r²SCAN predicts that Ca2PtSi2 in C2/m has a DOS at the Fermi level of 0.34 per eV per atom.

r2SCAN+rVV10 gives NbSn₂TaTe₄ in P-6m2, no. 187 a DOS at the Fermi level of 0.49 per eV per atom.